Calculated properties

Cr3Ru (#71) by r2SCAN meta-GGA => density of states within about 0.2 eV of the Fermi level 1.049 states/eV per atom, mean Fermi velocity 3.478 10⁵ m/s
Al4P3As (R-3m) by HSE12s => density of states within about 0.2 eV of the Fermi level 0.199 states/eV per atom
LiCo2Si (Fm-3m), on the lattice of MnCo2Si by r2SCAN-L => density of states within about 0.2 eV of the Fermi level 0.529 states/eV per atom, mean Fermi velocity 4.177 10⁵ m/s, largest spin moment on one atom 0.005 μB
TiVGe2Si2 (#22) by DFT (PBEsol) => density of states within about 0.2 eV of the Fermi level 0.352 states/eV per atom, shear modulus (Hill average) 115.5 GPa, Young's modulus (Hill average) 276.6 GPa, Drude plasma energy (mean over directions) 3.768 eV, resistivity times mean free path, ρλ (mean over directions) 19.22 10⁻¹⁶ Ω m², Poisson's ratio (Hill average) 0.197
ScZnGa5 (#123) by DFT (PBEsol) => density of states within about 0.2 eV of the Fermi level 0.331 states/eV per atom
TiS2 (titanium disulfide) (#186) by DFT-LDA => density of states within about 0.2 eV of the Fermi level 0.257 states/eV per atom
In2AlP2As (#164) by DFT-LDA => density of states within about 0.2 eV of the Fermi level 0.445 states/eV per atom
MgMo4AlC2 (#187) by HSE06 hybrid DFT => density of states within about 0.2 eV of the Fermi level 0.364 states/eV per atom
Ru3NbN4 (#221) by r2SCAN meta-GGA => density of states within about 0.2 eV of the Fermi level 0.655 states/eV per atom, spin polarisation near the Fermi level -61.52 %
AgIn2BiS2 (I-4m2) by DFT (PBEsol) => density of states within about 0.2 eV of the Fermi level 0.169 states/eV per atom, shear modulus (Hill average) 12.34 GPa, Young's modulus (Hill average) 34.22 GPa, elastic constant C11 75.39 GPa, elastic constant C12 37.14 GPa, elastic constant C13 43.79 GPa
ScRuRh2B (P4/mmm) by OFR2 => density of states within about 0.2 eV of the Fermi level 0.503 states/eV per atom
GeSi2C2Sn (I-4m2) by HSE06 hybrid DFT => density of states within about 0.2 eV of the Fermi level 0.034 states/eV per atom
Co7Al (#225), uniaxial strain ∥ [001]: +1.5%, transverse dimensions constant by r2SCAN meta-GGA => density of states within about 0.2 eV of the Fermi level 0.675 states/eV per atom, spin polarisation near the Fermi level -63.66 %, largest spin moment on one atom 1.924 μB, energy relative to the unstrained cell 1.634 meV/atom, uniaxial stress, positive in tension 3.158 GPa
ordered Sn0.5Ge0.5 (#164), (0001) in-plane biaxial strain of +1.6% by LDA (VWN) => density of states within about 0.2 eV of the Fermi level 0.234 states/eV per atom, mean Fermi velocity 3.896 10⁵ m/s
ordered Hf0.5Ti0.5N (#141) by AM05 => density of states within about 0.2 eV of the Fermi level 0.383 states/eV per atom
TaNiSi (#216), P = 5 GPa by AM05 => density of states within about 0.2 eV of the Fermi level 0.722 states/eV per atom, mean Fermi velocity 3.914 10⁵ m/s
ScNb3 (#194) by BEEF-vdW => density of states within about 0.2 eV of the Fermi level 1.344 states/eV per atom
LaAuZn2Sn (#107), in the SrAuZn2Sn lattice by WC => density of states within about 0.2 eV of the Fermi level 0.425 states/eV per atom
BaAsF (#63), (001) in-plane biaxial strain of -1% by HSEsol+SOC (remark: doubtful) => density of states within about 0.2 eV of the Fermi level 0.150 states/eV per atom
trigonal barium disilicide (#164) by WC => density of states within about 0.2 eV of the Fermi level 0.330 states/eV per atom, mean Fermi velocity 5.668 10⁵ m/s
Pt5GaP (#123) by rMS-RPBEl => density of states within about 0.2 eV of the Fermi level 0.164 states/eV per atom
Al2N (#166) by MVS => density of states within about 0.2 eV of the Fermi level 0.146 states/eV per atom
Ga2In2N3As (Cm) by DFT (PBEsol) => density of states within about 0.2 eV of the Fermi level 0.117 states/eV per atom, shear modulus (Hill average) 35.81 GPa, Young's modulus (Hill average) 96.63 GPa, Poisson's ratio (Hill average) 0.349, Vickers hardness (empirical estimate) 5.407 GPa, longitudinal speed of sound in a polycrystal 4.928 km/s
Nb3Se2Te4 (#156), P = 1 GPa by BEEF-vdW => density of states within about 0.2 eV of the Fermi level 1.104 states/eV per atom
BiSbAs2 (R3m), +1% uniaxial strain along [1-100], other dimensions held by HSE06+D3(BJ) => density of states within about 0.2 eV of the Fermi level 0.121 states/eV per atom, energy relative to the unstrained cell 0.807 meV/atom, uniaxial stress, positive in tension 0.975 GPa
VWS2Se2 (Cm) by r2SCAN+rVV10 => density of states within about 0.2 eV of the Fermi level 0.466 states/eV per atom
3R-tantalum carbosulfide by HSE06+D3(BJ) => density of states within about 0.2 eV of the Fermi level 0.233 states/eV per atom
Hf2NiAl3 (#166) by LAK => density of states within about 0.2 eV of the Fermi level 0.668 states/eV per atom
ZrNb2Pt (#131) by DFT-LDA => density of states within about 0.2 eV of the Fermi level 0.742 states/eV per atom
ScLaSi2 (Amm2) by HSE12 => density of states within about 0.2 eV of the Fermi level 0.496 states/eV per atom, mean Fermi velocity 3.724 10⁵ m/s
MgZnIn (#189) by r2SCAN meta-GGA => density of states within about 0.2 eV of the Fermi level 0.271 states/eV per atom
CaMgGa3 (#119), in the CaZnGa3 lattice by HSE06 hybrid DFT => density of states within about 0.2 eV of the Fermi level 0.193 states/eV per atom